Simulation summary

## bare GaAs(110), C atom (in C2H6In; bonded to 3 H and In; one of 2 alike) of reacted InMe3 (split into C2H6In (on As) and CH3 (on Ga)), coverage 0.74 per nm²
HSE06 ΔSCF on r2SCAN+rVV10 geometries results
remark: its lab check passed, but had no case like this; other products may be lower
C 1s XPS binding energy referred to the vacuum level of the surface before adsorption and calibrated to a single measured peak: 288.59 eV

## amorphous In-Ga-Zn oxide (In:Ga:Zn = 2:3:1), Ga atom (bonded to 4 O; 3.74 Å from the defect) at an O vacancy holding two H (charge 0; as two H on metals; the missing O was bonded to 1 In and 2 Ga; nearest metals Ga at 1.8 Å, In at 2.1 Å, Ga at 2.5 Å, Zn at 3.3 Å and Ga at 3.4 Å)
LAK on r2SCAN geometries results
remark: such values missed their lab check; a learned potential made the glass
⁷¹Ga C_Q: 28.8 MHz

## amorphous form of InGaZnO4, O atom (neighbours Ga at 1.91 Å (which has 5 O), In at 2.11 Å (5 O), In at 2.15 Å (6 O); 2.41 Å from the defect) at an O vacancy (charge 0; the missing O was bonded to 1 In and 3 Ga; nearest metals Ga at 1.8 Å, Ga at 2.3 Å, Ga at 2.3 Å, In at 2.4 Å and Ga at 3.6 Å)
r2SCAN meta-GGA results
remark: not checked against measurements; a learned potential made the glass; it may ionize in a larger cell; with the core hole its sign may differ
initial-state O 1s binding energy relative to the average for oxygen in the defect-free film: -0.24 eV
initial-state O 1s core-level binding energy shift relative to the same atom in the defect-free structure: 0.38 eV

## free sheet of graphene, one impact of a neutral 25 eV Ar atom, incident along the normal, on a line that passes 1.10 Å from C at the top and 1.11 Å from C at the top, slab at 0 K, at the moment of the greatest force on the projectile
PBEsol on r2SCAN geometries results
remark: not checked against measurements; one trajectory, not a mean
E_pot − E_pot(slab at rest, projectile at ∞): 12.82 eV

## ionizing collision of an electron with a free Ta(CF3)F4 molecule producing Ta(CF3)F3 + F⁺ + 2e
B2GP-PLYP-D3(BJ)//ωB97X-D3(BJ) results
remark: not checked against measurements
E_th (thermochemical, 0 K): 23.36 eV

## layered hexagonal Al0.75Sc0.25N doped with 16.7 cat% La, held flat, epitaxially strained to the (0001) plane of the wurtzite phase at -2% biaxial strain, single Al28Sc12La8N48 SQS
r2SCAN+rVV10 results
average effective coordination number of Al: 3.5
average bond length of Al: 1.854 Å
average effective coordination number of La: 3.8
average bond length of La: 2.361 Å
average effective coordination number of Sc: 4.0
average bond length of Sc: 2.079 Å

## W_ad on bcc-W(110), bulk-truncated surface
r2SCAN meta-GGA results
remark: not checked against measurements
Vineyard attempt frequency along [001]: 2.8 THz
magnitude of the imaginary frequency at the saddle point, along [001]: 2.1 THz

## gaseous dmae, name: 2-dimethylaminoethoxyl radical
ωB97M-V without VV10//ωB97X-D3(BJ) results
remark: not checked against measurements
isotropic static electronic polarizability: 10.9 Å3

## reaction of adsorbed MoF6 with adsorbed BH2 to form adsorbed MoF5 and BH2F on Mo(110)
RPBE//rev-vdW-DF2 results
remark: this method puts whole depositions too far uphill; an adsorbed state has a lower form, perhaps behind a barrier
reaction energy relative to isolated adsorbed species, without coadsorbate interactions: -1.43 eV

## ionizing collision of an electron with a free CBrI2 molecule producing CI2 + Br⁺ + 2e
r2SCAN-D4//ωB97X-D3(BJ) results
remark: not checked against measurements
E_th (thermochemical, 0 K): 14.38 eV

## the gas-phase ligand exchange Pt(MeCp)(CH3)3 + BH3 → PtH(MeCp)(CH3)2 + BH2CH3
ωB97M-V//ωB97X-D3(BJ) results
remark: not checked against measurements
enthalpy of reaction at 298 K: -71.5 kJ mol⁻¹
ΔG of reaction at 100 °C and 1 bar: -80.4 kJ mol⁻¹
ΔG of reaction at 200 °C and 1 bar: -83.1 kJ mol⁻¹
ΔG of reaction at 300 °C and 1 bar: -85.8 kJ mol⁻¹
ΔG of reaction at 400 °C and 1 bar: -88.6 kJ mol⁻¹

## A-type lanthanum sesquioxide, complex formed by interstitial H and interstitial H (H_i–H_i), charge -1, spin 1/2, about C2 symmetry, nucleus: O with 4 La at 2.35 to 2.47 Å and 1 H at 2.46 Å, 2.46 Å from the atom with the most spin, mean of 2 alike
r2SCAN on HSE06 geometries results
remark: this charge is never the stable one; in a test radical the isotropic part was over 25% off the all-electron value
isotropic hyperfine parameter a for ¹⁷O: -14.9 MHz
¹⁷O anisotropic hfi parameter (A∥ − a)/2: -10.4 MHz

## nitrogen substituting for oxygen in amorphous indium gallium zinc oxide (In:Ga:Zn = 1:2:1), O site originally coordinated by two Ga at 1.82 and 1.90 Å and one In at 2.20 Å
HISS results
remark: a learned potential made the glass; not checked against measurements, and a related check on crystals missed; one site in one model
(−/+) CTL below the CBM: 1.44 eV
(−/+) CTL above the VBM: 2.28 eV

## SiOCN (amorphous, 11 at% H, model formula Si40O40N18C10H14), one CO molecule
transition-state theory on r2SCAN on r2SCAN+rVV10 geometries results
remark: not checked against measurements; the glass is a bond-switching model; for the intact gas, which may also react with the glass; uncertain by an order of magnitude or more; a real film may be far more permeable; in some cells the barrier is only a lower bound for its path
base-10 logarithm of the dilute-gas permeability P in mol/(m s Pa) at 25 °C, median across 5 cells: -32.1
base-10 logarithm of the dilute-gas permeability P in mol/(m s Pa) at 200 °C, median across 5 cells: -25.8
base-10 logarithm of the dilute-gas permeability P in mol/(m s Pa) at 400 °C, median across 5 cells: -22.6

## gas-phase reaction Si(CH3)2(N(CH3)2)2 + Si(OH)2(OSiH3)2 → Si(CH3)2(N(CH3)2)(OSi(OH)(OSiH3)2) + HN(CH3)2, second reactant: a molecular model of a geminal silanol; surface modeled: silica
transition-state theory with Eckart tunneling on PBE0-D3(BJ)//ωB97X-D3(BJ) results
remark: not checked against measurements; part of the path wasn't followed, so the barrier may be higher
base-10 logarithm of the limiting high-pressure rate constant k_∞ in cm³ molecule⁻¹ s⁻¹ at 100 °C: -21.9
base-10 logarithm of the limiting high-pressure rate constant k_∞ in cm³ molecule⁻¹ s⁻¹ at 200 °C: -21.1
base-10 logarithm of the limiting high-pressure rate constant k_∞ in cm³ molecule⁻¹ s⁻¹ at 300 °C: -20.5
base-10 logarithm of the limiting high-pressure rate constant k_∞ in cm³ molecule⁻¹ s⁻¹ at 400 °C: -20.1

## scandium trialuminide [Pm-3m, No. 221], Cr diffusing by the vacancy mechanism, Al sublattice, paired with V_Al, rich limits at the elemental references or the onset of spontaneous vacancy formation, other compounds not considered
PBEsol on r2SCAN geometries results
remark: the same calculation in r2SCAN missed its lab check; diffusion in real samples may be far faster
activation energy for diffusion including vacancy formation in the aluminum-rich limit: 2.90 eV
activation energy for diffusion including vacancy formation in the scandium-rich limit: 2.27 eV